We ran r2SCAN+rVV10 on C15H9BrN2O (P-1) and found that its mean electron effective mass is 6.40 electron masses.
We ran r2SCAN on BaCa3Ir (Pm-3m) and found that its elastic constant (C11) is 63.0 GPa, its elastic constant (C12) is 14.4 GPa and its elastic constant (C44) is 12.4 GPa.